Hf4ZrSe10 [C2/m, no. 12], atomically thin sheet, 1 ML / LDA / electron affinity (EA): 5.4 eV